DFT results

K4NaCu3F12 (space group No. 229) by r2SCAN -> modulus of the sodium nuclear quadrupole coupling e²Qq/h 1.38 MHz, highest zero-field quadrupole resonance frequency of the Na nuclei 0.691 MHz, EFG V_zz (Cu) -14.4 ×10²¹ V/m², EFG asymmetry parameter η at the Cu site 0.70, modulus of the copper nuclear quadrupole coupling e²Qq/h 76.5 MHz, highest zero-field quadrupole resonance frequency of the Cu nuclei 41.3 MHz
KIn(SeO4)2 (space group No. 148) by r2SCAN -> modulus of the indium nuclear quadrupole coupling e²Qq/h 38.9 MHz, highest zero-field quadrupole resonance frequency of the In nuclei 6.48 MHz, EFG V_zz (Se) -6.87 ×10²¹ V/m², EFG asymmetry parameter η at the Se site 0.00
VFe14Ga (space group Cmmm) by r2SCAN -> modulus of the gallium nuclear quadrupole coupling e²Qq/h 3.77 MHz, highest zero-field quadrupole resonance frequency of the Ga nuclei 2.09 MHz
SrCeVO4 (space group No. 107) by r2SCAN+U -> modulus of the vanadium nuclear quadrupole coupling e²Qq/h 5.13 MHz, highest zero-field quadrupole resonance frequency of the V nuclei 1.10 MHz
Ac2NiScO6 (space group No. 12) by r2SCAN+U -> modulus of the scandium nuclear quadrupole coupling e²Qq/h 13.9 MHz, highest zero-field quadrupole resonance frequency of the Sc nuclei 2.94 MHz, EFG V_zz (Ac) 12.1 ×10²¹ V/m², EFG asymmetry parameter η at the Ac site 0.74
Ca8Zn2Ga (space group No. 12) by r2SCAN -> modulus of the gallium nuclear quadrupole coupling e²Qq/h 12.3 MHz, highest zero-field quadrupole resonance frequency of the Ga nuclei 6.48 MHz
Ba7Ti(BO3)6 (space group No. 148) by r2SCAN -> modulus of the boron nuclear quadrupole coupling e²Qq/h 2.51 MHz, highest zero-field quadrupole resonance frequency of the B nuclei 1.28 MHz
rhombohedral GdCr3(BO3)4 by r2SCAN+U -> modulus of the chromium nuclear quadrupole coupling e²Qq/h 3.27 MHz, highest zero-field quadrupole resonance frequency of the Cr nuclei 1.76 MHz